Calculated properties

* largely disordered AlNi/a-ZrO2 interface, interfacial oxygen 4.5 nm⁻²: r2SCAN (remark: a learned potential made the glass; this method failed its lab check) gate electrode EWF 3.886 eV
* crystalline V/a-ZrO2 interface, interfacial oxygen 7 nm⁻²: r2SCAN (remark: a learned potential made the glass; this method failed its lab check) gate electrode EWF 3.606 eV
* crystalline HfZr/a-ZrO2 interface, interfacial oxygen 7 nm⁻²: r2SCAN (remark: a learned potential made the glass; this method failed its lab check) gate electrode EWF 3.488 eV
* crystalline TiAlC2/a-Al2O3 interface, interfacial oxygen 7 nm⁻²: r2SCAN (remark: a learned potential made the glass; this method failed its lab check) gate electrode EWF 4.796 eV
* Re3Ta/a-ZrO2 interface: r2SCAN (remark: a learned potential made the glass; this method failed a lab check: effective work function on HfO₂) gate electrode EWF 4.104 eV
* Pb3Ru/a-Al2O3 interface: r2SCAN (remark: a learned potential made the glass; this method failed a lab check: effective work function on HfO₂) gate electrode EWF 4.118 eV
* largely disordered Pb3Be/a-ZrO2 interface, interfacial oxygen 4.5 nm⁻²: r2SCAN (remark: a learned potential made the glass; this method failed its lab check) gate electrode EWF 4.542 eV
* largely disordered RuSr/a-Al2O3 interface: r2SCAN (remark: a learned potential made the glass; this method failed its lab check) gate electrode EWF 3.364 eV
* crystalline Pt3Ru on amorphous ZrO2 with 4.5 O/nm² between them: r2SCAN (remark: a learned potential made the glass; this method failed its lab check) gate electrode EWF 5.641 eV
* crystalline V3WN4 on amorphous ZrO2 with 7 O/nm² between them: r2SCAN (remark: a learned potential made the glass; this method failed its lab check) gate electrode EWF 5.095 eV
* BeTc/a-HfO2 interface: r2SCAN (remark: a learned potential made the glass; this method failed a lab check: effective work function on HfO₂) gate electrode EWF 3.919 eV
* largely disordered SrZr/a-Al2O3 interface: r2SCAN (remark: a learned potential made the glass; this method failed its lab check) gate electrode EWF 3.136 eV